Computed values

## rhombohedral Hf$_2$Zr$_2$CN$_3$ (No. 160), O dopant on a N site (next to 3 Hf and 3 Zr), 16.7% O-doped
GGA-PBE results
near-Fermi-level density of states (DOS, window half-width ≈ 0.4 eV): 0.316 states/eV per atom

## tetragonal CsScBrCl$_2$ (No. 123)
GGA-PBE results
near-Fermi-level density of states (DOS, window half-width ≈ 0.4 eV): 0.593 states/eV per atom
Hill-averaged shear modulus G$_H$: 17.73 GPa
Hill Young's modulus E$_H$: 44.71 GPa
max. Γ phonon freq. (computed cell): 258.9 1/cm

## hexagonal ScTe (No. 194)
GGA-PBE results
near-Fermi-level density of states (DOS, window half-width ≈ 0.4 eV): 0.641 states/eV per atom

## tetragonal WIrO$_6$ (No. 123), neutral missing O atom (next to 2 Ir), 32-atom supercell
GGA-PBEsol results
near-Fermi-level density of states (DOS, window half-width ≈ 0.4 eV): 0.494 states/eV per atom

## tetragonal Ba$_2$CuHgS$_4$ (No. 123)
r2SCAN+D3(BJ) results
remark: doubtful
near-Fermi-level density of states (DOS, window half-width ≈ 0.4 eV): 0.112 states/eV per atom

## monoclinic IrPtSi$_2$ (No. 11)
GGA-PBE results
near-Fermi-level density of states (DOS, window half-width ≈ 0.4 eV): 0.162 states/eV per atom

## NbS$_2$, isolated sheet
LDA (VWN) results
remark: doubtful
near-Fermi-level density of states (DOS, window half-width ≈ 0.4 eV): 0.674 states/eV per atom

## trigonal TiMoS$_2$Se$_2$ (No. 156), neutral missing S atom (site 2 of 4), 36-atom supercell
GFN1-xTB (tight binding) results
remark: doubtful: it relaxed to a cell whose proportions differ from the given one's by over 8%
near-Fermi-level density of states (DOS, window half-width ≈ 0.4 eV): 0.511 states/eV per atom

## Nb5CN4 (I4/m), neutral Nb vacancy (next to 1 C and 5 N), 30-atom cell
r²SCAN results
near-Fermi-level density of states (DOS, window half-width ≈ 0.4 eV): 0.331 states/eV per atom

## hexagonal NbMoS$_2$Se$_2$ (No. 187)
rev-vdW-DF2 results
near-Fermi-level density of states (DOS, window half-width ≈ 0.4 eV): 0.404 states/eV per atom

## tetragonal WMoGeSi$_3$ (No. 99), neutral Si on the W site, 24-atom supercell
BLYP results
near-Fermi-level density of states (DOS, window half-width ≈ 0.4 eV): 0.280 states/eV per atom

## orthorhombic TiAlSi (No. 43)
GGA-PBEsol results
near-Fermi-level density of states (DOS, window half-width ≈ 0.4 eV): 0.773 states/eV per atom